## NaLiMnSe<sub>2</sub> (P3m1, trigonal)
r²SCAN results
ΔE to next VB (same spin): 0.01 eV

## BaCo(AsO4)2 (R-3)
r²SCAN+U results
ΔE to next VB (same spin): 0.00 eV

## In<sub>7</sub>Cr<sub>9</sub>S<sub>24</sub> (Cm, monoclinic)
r²SCAN results
ΔE to next VB (same spin): 0.11 eV

## Fr<sub>2</sub>Mn<sub>3</sub>Cl<sub>8</sub> (C2/m, monoclinic)
r²SCAN+U+rVV10 results
ΔE to next VB (same spin): 0.08 eV